First-principles data

Compound  Case  Method  Remark  Initial-state Ga 1s binding-energy shift (relative to its element's mean in the defect-free film) [eV]  Initial-state Ga 1s binding-energy shift (relative to the same atom without the defect) [eV]
amorphous ternary oxide containing gallium and zinc in a mole ratio of 1 to 1  Ga atom (bonded to 4 O; 3.34 Å from the defect) at an O vacancy (charge +2; the missing O was bonded to 2 Ga and 1 Zn; nearest metals Ga at 2.7 Å, Ga at 3.2 Å, Ga at 3.3 Å, Zn at 3.4 Å and Ga at 3.5 Å)  DFT-r2SCAN  not checked against measurements; a learned potential made the glass; includes a lasting rearrangement of the glass; without the cell's charged background, about 0.2 eV higher per unit of positive charge; with the core hole its sign may differ  0.42  0.05